Q: What does HSE06 hybrid DFT give for RhTeBr (P3m1, trigonal) (remark: doubtful: it includes the strain energy of another functional's geometry)?
A: The formation energy per atom is -0.7 eV atom⁻¹.

Q: What does GGA-PBEsol give for ZrIrAl (P-62m, hexagonal)?
A: The formation energy per atom is -0.9 eV atom⁻¹.

Task: estimate the GGA-PBEsol result for La₂Pd₂ZnCd (P-3m1, trigonal).
Answer: formation energy per atom -0.6 eV atom⁻¹

Task: estimate the vdW-DF2 result for Ca₄TiSiO₈ (Cmmm, orthorhombic) (remark: doubtful: it includes the strain energy of another functional's geometry).
Answer: formation energy per atom -3.3 eV atom⁻¹

Task: estimate the r2SCAN meta-GGA result for FeNi₂Ga (P4/mmm, tetragonal) (remark: doubtful).
Answer: formation energy per atom -0.2 eV atom⁻¹

Q: What does AM05 give for Fe₅Sn₂Si (Cmmm, orthorhombic) (remark: not the ground state; doubtful: it includes the strain energy of another functional's geometry)?
A: The formation energy per atom is 0.0 eV atom⁻¹.

Q: What does HSE06 hybrid DFT give for D023 MnPd3 (I4/mmm) (remark: not the ground state; doubtful: it includes the strain energy of another functional's geometry)?
A: The formation energy per atom is -0.5 eV atom⁻¹.

Task: estimate the GGA-PBEsol result for Sc₆P₄SeS (C2, monoclinic).
Answer: formation energy per atom -1.7 eV atom⁻¹

Task: estimate the PET-OMAD-S (machine-learned potential) result for In₂Ga₂Se₃Te₃ (P2/m, monoclinic) (remark: doubtful: it includes the strain energy of another functional's geometry).
Answer: formation energy per atom -0.3 eV atom⁻¹

Task: estimate the r²SCAN+D3(BJ) result for HfZrSeTe₅ (Pm, monoclinic).
Answer: formation energy per atom -0.8 eV atom⁻¹

Q: What does r2SCAN meta-GGA give for CdZn₂Se₃ (P3m1, trigonal)?
A: The formation energy per atom is -0.8 eV atom⁻¹.

Task: estimate the HSE06 hybrid DFT result for Zr₄CrC₂N₃ (I4mm, tetragonal) (remark: not the ground state; doubtful).
Answer: formation energy per atom -1.2 eV atom⁻¹